Computed values

| formula | symmetry | method | crystallographic density D_x [g/cm^3] | energy relative to the most stable decomposition products [meV/atom] | cohesive energy of the solid [eV/atom] | electronic DOS g(E_F) [per eV per atom] |
|---|---|---|---|---|---|---|
| Ge2 Na1 Sr2 | P4/mbm | DFT (r2SCAN) | 3.80 | 65 | 3.00 | 0.34 |